O vacancy with added N near the amorphous SiO2/amorphous InGaZnO4 interface (model 2), 1.3 Å into the amorphous InGaZnO4 from interface 2; HSE06 (remark: one site in one model; the glass itself may hold the carrier; includes a wider rearrangement of the stack; this method missed its lab check); +2/-1 trap level above the valence band edge of amorphous InGaZnO4 2.12 eV